Task: estimate the MACE-MPA-0 (machine-learned potential) result for wurtzite MgO (P63mc) (+0.8% uniaxial strain along [11-20]).
Answer: E_strain 0.319 meV per atom and applied uniaxial stress (σ > 0 for tension) 1.033 GPa

Q: What does r²SCAN+D4 give for CsGaOSe (Pmm2) (under 4 GPa)?
A: The near-Fermi-level density of states (DOS, window half-width ≈ 0.2 eV) is 0.130 states/eV per atom.

Q: What does vdW-DF give for SrTi2SnS6 (P4/mmm) (at 2 GPa)?
A: The average volume per atom is 22 Å³ per atom.

Task: estimate the DFT-r2SCAN result for Y2Sc5GaN8 (C222).
Answer: formation energy per atom -1.8 eV/atom